Simulation summary

formula & symmetry & case & functional & remark & result \\
\hline
gaseous AlCl2(hfac) & - & name: dichloro(hexafluoroacetylacetonato)aluminium & G0W0@ωB97X-D3(BJ)//ωB97X-D3(BJ) & not checked against measurements & EB of occupied level 2 (numbered from the HOMO, degenerate levels grouped) 11.8 eV; EB of occupied level 3 (numbered from the HOMO, degenerate levels grouped) 12.0 eV; EB of occupied level 4 (numbered from the HOMO, degenerate levels grouped) 12.3 eV; EB of occupied level 5 (numbered from the HOMO, degenerate levels grouped) 12.7 eV; EB of occupied level 6 (numbered from the HOMO, degenerate levels grouped) 13.4 eV; EB of occupied level 7 (numbered from the HOMO, degenerate levels grouped) 13.9 eV \\
hexagonal lanthanum oxide & P-3m1 & Ca_{La} center & DD-RSH-CAM & - & d_min(Ca–O), q = +1 2.24 Å; distance of the Ca atom from the lattice site, charge +1 0.30 Å; d_min(Ca–O), q = -1 2.29 Å; distance of the Ca atom from the lattice site, charge -1 0.17 Å \\
interstitially incorporated Ir in amorphous Ta2O5 & - & charge +1, Fermi level at mid-gap, mean over cells' lowest sites & PBEsol on r2SCAN geometries & not checked against measurements; a learned potential made the glass & solution energy referenced to bulk Ir 2.35 eV; incorporation energy relative to an isolated Ir atom -6.02 eV \\
Si0.5Ge0.5(100)-(2×1):Cl surface with one Cl bonded to each dimer atom & - & recoil ejection of GeCl from the surface, kick 50° from the outward normal at a random open azimuth to the group GeCl as a whole, which has 2 Ge-Ge and 1 Ge-Si bonds to the surface and whose Ge lies 2.05 Å below the highest atom, 1.22 nm² cell at 0 K & r2SCAN meta-GGA & - & average Ge–Ge bond distance to the substrate before the kick 2.45 Å; germanium–silicon bond length to the surface before the kick 2.47 Å; d_Ge–Cl (intragroup, before kick) 2.17 Å; total Bader charge of the group before recoil -0.11 e \\
clean (0001) surface of ruthenium & - & band of the antisymmetric W-F stretch of F bonded to Ru and W (the higher in wavenumber of 2 such; one mode per cell) at the reacting site before the step WF5* → WF4* + F* (earlier: WF6 dissociates at its bond to F), 1.0 nm² cell & rev-vdW-DF2 & - & bond length averaged over the stretching bonds 1.996 Å \\
amorphous InGaZnO_x (In/Ga/Zn molar ratio 2/1/1) & - & O atom (bonded to 3 In and 1 Ga at 1.82 to 2.53 Å), defect-free, quenched sample 8 & HSE06 on r2SCAN geometries & such values missed their lab check; a learned potential made the glass & C_Q (e²qQ/h) of ¹⁷O -4.57 MHz \\
orthorhombic Pmc2₁ MgZnO2 with Ce at 2.6×10²¹ cm⁻³ on 12.5% of Zn sites & - & ordered alloy, periodic array of neutral dopants, at the undoped r2SCAN lattice, no spin-orbit coupling & LAK on r2SCAN geometries & not checked against measurements & valence-band shift ΔEv relative to the undoped crystal, aligned at the host cores -0.125 eV; remaining spectral weight at the top of the valence band 84 %; projection of the VBM state onto Ce 0.2 %; energy of the minority-spin valence band edge relative to the majority-spin edge 0.004 eV; conduction-band shift ΔEc relative to the undoped crystal, aligned at the host cores 0.121 eV; fraction of spectral weight preserved at the conduction band edge 83 % \\
monoclinic gallium oxide & - & C_{O}-Zn_{Ga} associate, charge 0, spin 1/2, on the Ga site with 4 O at a mean 1.84 Å and the O site with 3 Ga at a mean 1.87 Å, about C1 symmetry, nucleus: C with 1 O at 1.46 Å, 2 Ga at 1.99 to 2.00 Å and 1 Zn at 2.15 Å, part of the defect and with the most spin & DD-PBE0 on HSE06 geometries & - & ¹³C isotropic hyperfine parameter a_iso 80.1 MHz; axial component b of the carbon-13 hyperfine tensor (A∥ = a + 2b) 65.9 MHz; net unpaired spin inside the atomic Voronoi polyhedron 0.655 electrons \\